Calculations on an F atom (bonded to Ta; F-Ta 1.84 Å) of intact adsorbed TaF5 on Si(100)-(2×1):H with H–Si–Si–H dimers (surface coverage 0.85 nm⁻²) with r2SCAN ΔSCF on r2SCAN+rVV10 geometries (remark: not checked against measurements) yield a F 1s chemical shift referenced to gas-phase TaF5, mean of 5 F bonded to Ta of -1.63 eV, a ΔEIS(F 1s) relative to F bonded to Ta in gaseous TaF5, averaged over 5 such F atoms of 0.06 eV and a core-hole screening (final-state) term of the F 1s shift relative to F bonded to Ta in gaseous TaF5, a 5-atom average of -1.69 eV.
With DFT-PBEsol, we obtain for Ni_Pt–V_Pt in Pt (Fm-3m) (ground-state configuration along the migration path) a site-projected magnetic moment at the solute, μ_solute of 0.7 μB and a defect-induced magnetic moment change ΔM of 2.2 μB.
With BEEF-vdW on rev-vdW-DF2 geometries, we obtain for an ordered monolayer of the thiol C6H6S (R-SH → RS* + H*, R = phenyl, H* on a surface anion) on bare α-Al2O3(1-102) (4.11 molecules per nm², 2 per cell) (remark: not checked against measurements) a ΔE_rxn per molecule (vs uncoated surface + gas, negative if favourable) of -1.18 eV.
Calculations on Al(CH2CHCH2)I on Al-terminated NiAl(100) with rev-vdW-DF2 yield a nearest-neighbour distance from adsorbate Al to surface Al of 2.55 Å, a nearest surface Al distance from adsorbate C of 2.03 Å, a nearest surface Al distance from adsorbate I of 2.78 Å, an intramolecular Al–C bond length of the adsorbed species of 2.02 Å, a length of the C–C bond in the adsorbed state of 1.54 Å and an intramolecular Al–I bond length of the adsorbed species of 2.92 Å.
With DFT-r2SCAN, we obtain for an Ir atom inserted into amorphous Zr2Al2O7 (q = -1, average of the lowest-energy sites of the cells) (remark: this method missed its lab check; a learned potential made the glass) a distance between Ir and the closest atom of 2.05 Å.
With rev-vdW-DF2, we obtain for Mo(C6H6)2 adsorbed on Mo(321) already carrying 10.8 H adatoms per square nanometre (simulation cell of 1.67 nm² in the surface plane) (remark: an adsorbate's ring lies on the surface, and has nearly left its metal) a Bader charge on the adsorbate (net) of -1.38 e, a work function change upon adsorption, ΔΦ of -1.09 eV and a highest harmonic wavenumber of the adsorbate of 3091 cm⁻¹.
With DFT-PBEsol, we obtain for a lone Nb adatom on stepped Zn(0001) at the B step (triangular microfacet) (remark: the same calculation in r2SCAN+rVV10 missed its lab check on barriers) an upper-terrace diffusion barrier (hopping) of 0.958 eV.
Calculations on an Ir atom inserted into amorphous In2O3 (charge state -1, averaged over cells) with DD-PBE0 on r2SCAN geometries (remark: not checked against measurements; a learned potential made the glass; charge or spin leaves the guest in some cells; an electronic state is unsure; a lower path may be missing) yield an Em (10 Å, from lowest-energy site) of 3.14 eV.
Calculations on an O atom (neighbours Ga at 1.85 Å (which has 4 O), Ga at 1.86 Å (4 O), In at 2.18 Å (6 O)) in amorphous In-Ga oxide (In:Ga = 1:5) (defect-free, quenched sample 6, 1 eV broadening, energy scale calibrated to ZnO's measured peak) with r2SCAN with a full core hole (remark: not checked against measurements; a learned potential made the glass) yield an O K-edge XAS peak cross-section (1st of 3 peaks) of 1.14 Mb, an O K-edge XANES peak height (absolute cross section, 2nd of 3 peaks) of 0.99 Mb and an O K-edge XAS peak height (absolute cross section, 3rd of 3 peaks) of 0.36 Mb.
With RPBE, we obtain for a regular Zr-O bond near the interface of monoclinic ZrO2(001) on amorphous SiO2 (0.3 Å into the monoclinic ZrO2 from interface 1, total charge 0, reaction: Zr-O + H2 → Zr-H + H-O) (remark: one path at one site in one model; not checked against measurements) a forward reaction barrier of 1.67 eV, a reverse barrier of 0.57 eV and a reaction energy of 1.10 eV.
With DFT-r2SCAN, we obtain for an O atom (bonded to 3 In; 2.76 Å from the defect) at an O vacancy (charge 0; the missing O was bonded to 1 In and 2 Ga; nearest metals In at 1.4 Å, Ga at 1.8 Å, Ga at 2.3 Å, In at 3.5 Å and In at 3.5 Å) in amorphous mixed oxide of indium, gallium and zinc in the atomic proportions 3:1:1 (remark: not checked against measurements; a learned potential made the glass; it may ionize in a larger cell; with the core hole its sign may differ) an O 1s XPS binding energy shift (initial-state approximation) referenced to the mean of all O sites in the defect-free film of -0.73 eV and an initial-state chemical shift of the O 1s XPS binding energy from the same atom's defect-free value of 0.20 eV.
Calculations on an O atom (bonded to 1 Ga and 2 Zn; 3.12 Å from the defect) at an O vacancy (charge +2; the missing O was bonded to 2 Ga and 1 Zn; nearest metals Ga at 1.8 Å, Zn at 2.5 Å, Ga at 2.6 Å, Ga at 2.7 Å and Ga at 3.4 Å) in amorphous Ga-Zn oxide (Ga:Zn = 1:1) with HSE06 on r2SCAN geometries (remark: such values missed their lab check; a learned potential made the glass; includes a lasting rearrangement of the glass; the sign means little, as η is near 1) yield a ¹⁷O C_Q of -4.19 MHz.